Calculated properties

| Formula | Space group | System | Theory | Remark | Calculated smallest direct gap [eV] | experiment |
|---|---|---|---|---|---|---|
| B-type Y2O3 | - | - | r2SCAN+rVV10 | - | 4.778 | Y2O3 (Ia-3): band gap = 5.6 eV (approximate) |
| Sr2HfSnO6 | P4/mmm, tetragonal | - | HSE06@PBE | - | 4.826 | - |
| NaLiI6O16 | P-4, tetragonal | biaxial ε_∥ = +1.6%, (100) plane | HSE06@PBE | doubtful: the cells may differ in a second way, such as a distortion that only some of them made, so their differences needn't come from the stated change | 4.346 | - |
| InGaO2 | - | 2D sheet | PBE0@PBE | - | 3.347 | - |
| Bi2S3 | - | sheet, on the lattice of Bi2Se3 | HSE06@PBE | - | 2.013 | - |
| Hf3ZrO8 | Pmm2, orthorhombic | biaxial ε_∥ = +2.25%, (100) plane | PBE0@PBE | - | 7.090 | - |
| In2AlGaMg2O8 | Pm | +3% uniaxial strain along [001] | MS2 | - | 2.379 | - |
| ScGaO3 | R32, rhombohedral | with the lattice vectors of ScInO3 | GGA-PBEsol | - | 2.849 | - |